Calculated properties

| Compound | System | Method | Remark | Final-state Bader charge of Hf, including the core-hole charge [e] |
|---|---|---|---|---|
| OH-terminated amorphous HfO₂ (6.7 OH nm⁻²) | surface Hf atom (bonded to 6 O; 1.7 Å below the adsorbate-free surface's top heavy atom; one of 3 alike) beside reacted SiH2 (turned into H3OSi (with OH from the slab, on O)), adsorbed at a surface density of 0.84 × 10¹⁴ per cm² | r2SCAN on r2SCAN+rVV10 geometries | one small patch, and a learned potential made the glass; other products may be lower; less sure, as electrons probably drifted into a level that the hole pulls down | 2.05 |